DFT results

- cubic CaFe3C (#221): DFT (r2SCAN) average volume per atom 13 Å³ per atom
- triclinic W3Te2S15 (#1): r2SCAN+rVV10 calculated density 4.30 g/cc, E_compound − E_competing phases 58 meV/atom, atomisation energy per atom 4.17 eV atom⁻¹
- WFeB (Pnma): DFT (r2SCAN) elastic shear modulus 176.7 GPa, E 440 GPa
- orthorhombic KAg2TaSe4 (#40): r2SCAN+rVV10 calculated Eg 1.9 eV